DFT results

Crystal & System & Theory & Remark & Transition level below conduction band (+1/-1) [eV] \\
\hline
substitutional F at the O site in a-InGaZnO with In:Ga:Zn = 1:3:6 & O site originally coordinated by two Ga at 1.82 and 1.83 Å and one Zn at 1.98 Å & HISS & a learned potential made the glass; not checked against measurements; one site in one model; the ion has left its site, so it's more like an interstitial near a neutral vacancy & 0.09 \\